Simulation summary

B1 In1 Li3 in Pm-3m
functional: DFT (PBE)
crystal density: 2.994 g/cm3
average nearest-neighbour interatomic distance: 2.345 Å
a: 4.331 Å
avg. NN distance at the Li site (2 neighbors): 2.165 Å

bcc antimony
functional: DFT (PBEsol)
crystal density: 7.783 g/cm3
average nearest-neighbour interatomic distance: 3.232 Å
a: 3.732 Å
minimum distance from Sb to any other atom: 3.232 Å
measured: Sb (A7, R-3m): density 6.62 g/cm³

Au (gold) in Fm-3m, -2.25% equibiaxial strain in (001)
functional: DFT (PBEsol)
crystal density: 19.36 g/cm3
average nearest-neighbour interatomic distance: 2.821 Å
min. Au–1NN distance: 2.821 Å
longest Au bond length in the first coordination shell: 2.913 Å
strain perpendicular to the (001) plane: 3.998 %
measured: unstrained Au (gold, cubic, Fm-3m): density 19.2 g/cm³

ordered Al0.75In0.25N in Pm-3m, under uniaxial strain of -3% in the [110] direction
functional: DFT-LDA
crystal density: 5.649 g/cm3
average nearest-neighbour interatomic distance: 2.080 Å
min. In–1NN distance: 2.080 Å
longest In bond length in the first coordination shell: 2.139 Å
mean transverse strain ε_trans: 0.628 %

V2O5 (vanadium pentoxide) in I4/mmm
functional: DFT (PBE)
crystal density: 2.745 g/cm3
average nearest-neighbour interatomic distance: 1.795 Å
a: 4.991 Å
c: 8.833 Å
avg. NN distance at the V site (5 neighbors): 1.809 Å
measured: V2O5 (α, Pmmn): density 3.4 g/cm³

C1 Cr2 N1 Sc6 in Fm-3m
functional: DFT (PBE)
crystal density: 3.639 g/cm3
average nearest-neighbour interatomic distance: 2.433 Å
a: 9.002 Å
avg. NN distance at the Cr site (12 neighbors): 3.183 Å

PbSiO3 (lead metasilicate) in Cmcm
functional: PBE+D3(BJ)
crystal density: 8.397 g/cm3
average nearest-neighbour interatomic distance: 1.960 Å
a: 2.843 Å
cell length b: 11.10 Å
c: 7.101 Å
avg. NN distance at the Si site (6 neighbors): 1.847 Å
measured: PbSiO3 (monoclinic, P2/c): density 6.49 g/cm³ (293 K)

ordered Cd0.5Mg0.5S in P-6m2
functional: rVV10
crystal density: 3.094 g/cm3
average nearest-neighbour interatomic distance: 2.454 Å
a: 4.223 Å
c: 13.96 Å
avg. NN distance at the Mg site (3 neighbors): 2.452 Å

Bi3 Ni4 Sb1 in P-3m1, ordering with P-3m1 symmetry, 25% of pairs unlike
functional: DFT (PBEsol)
crystal density: 11.12 g/cm3
average nearest-neighbour interatomic distance: 2.619 Å
a: 4.045 Å
c: 20.74 Å

PbFe2TiO6 in R3
functional: DFT (PBEsol)
crystal density: 6.867 g/cm3
average nearest-neighbour interatomic distance: 1.982 Å
a: 5.256 Å
c: 14.03 Å
avg. NN distance at the Ti site (6 neighbors): 1.987 Å

Li2 O8 Pd3 S1 in R-3m
functional: DFT (PBE)
crystal density: 5.137 g/cm3
average nearest-neighbour interatomic distance: 1.837 Å
a: 5.979 Å
c: 15.45 Å
avg. NN distance at the S site (6 neighbors): 1.702 Å

Cu1 Ru1 Ta1 Ti1 in P4mm
functional: r2SCAN meta-GGA
crystal density: 11.02 g/cm3
average nearest-neighbour interatomic distance: 2.646 Å
a: 3.064 Å
c: 6.315 Å
avg. NN distance at the Cu site (14 neighbors): 2.856 Å

Ag2 P1 S4 Sb1 in C2/m
functional: DFT (PBEsol)
crystal density: 5.559 g/cm3
average nearest-neighbour interatomic distance: 2.585 Å
a: 12.34 Å
cell length b: 3.749 Å
c: 6.522 Å
lattice parameter β (conventional cell): 100.3 degrees

rock-salt titanium nitride, +2.4% equibiaxial strain in (001)
functional: DFT (PBE)
crystal density: 5.164 g/cm3
average nearest-neighbour interatomic distance: 2.102 Å
min. Ti–1NN distance: 2.102 Å
longest Ti bond length in the first coordination shell: 2.176 Å
strain perpendicular to the (001) plane: -1.090 %
measured: unstrained TiN (cubic (fcc), Fm-3m): density 5.4 g/cm³

Al1 Cu1 I1 N1 in R3m
functional: DFT (PBEsol)
crystal density: 5.328 g/cm3
average nearest-neighbour interatomic distance: 2.107 Å
a: 3.568 Å
c: 19.63 Å
avg. NN distance at the I site (3 neighbors): 2.776 Å

delta-yttrium dihydride in Fm-3m
functional: r2SCAN meta-GGA
crystal density: 4.292 g/cm3
average nearest-neighbour interatomic distance: 2.252 Å
a: 5.201 Å
avg. NN distance at the Y site (8 neighbors): 2.252 Å
measured: density 4.237 g/cm³, a = 5.207 Å (fluorite, 298 K)